Simulation summary

* elementary step MoO2F2* → MoO2F* + F* on O-covered Mo(110) with 10.7 preadsorbed O atoms per nm², 1.12 nm² surface supercell: harmonic transition-state theory on rev-vdW-DF2 (remark: this method missed its lab check on clean surfaces' barriers; the layer has a lower arrangement that the search missed; the layer rearranges into a higher form than its reference, and a lower one may exist) log10 of the reactive sticking coefficient at 300 °C, neglecting site blocking by the layer 0.0
* conversion of adsorbed Ru(acac)3 into adsorbed Ru(acac)2 plus adsorbed acac on Ru(0001) covered beforehand with 5.7 CO per nm², 1.59 nm² cell, acac: acetylacetonate: harmonic transition-state theory on RPBE//rev-vdW-DF2 (remark: the path may rise further; any barrier to entering the layer is left out; only an estimate, as no saddle converged; may be too fast, as any rise to the separated fragments isn't counted) log10 of the reactive sticking coefficient at 300 °C, neglecting site blocking by the layer -47.1
* the reaction Rh(C2H4)2(acac)* → Rh(C2H4)(acac)* + C2H4* on Rh(111) precovered with 11.4 Al per nm², 1.57 nm² cell, acac: acetylacetonate: harmonic transition-state theory on RPBE//rev-vdW-DF2 (remark: the layer has a lower arrangement that the search missed; the barrier may be far too high, as the path may not begin at the reactant's lowest pose; the surface itself rearranges; the search may have missed a lower arrangement of the layer; may be too fast, as any rise to the separated fragments isn't counted) log10 γ at 300 °C, γ = reaction probability per gas-surface collision 0.0
* reaction Ir(C2H4)2(acac)* → Ir(C2H4)2* + acac* on Ir(111) precovered with 2.5 acac per nm², 1.61 nm² cell, acac: acetylacetonate: harmonic transition-state theory on RPBE//rev-vdW-DF2 (remark: the barrier may be far too high, as the path may not begin at the reactant's lowest pose; may be too fast, as any rise to the separated fragments isn't counted) log10 of the reactive sticking coefficient at 300 °C, neglecting site blocking by the layer -50.2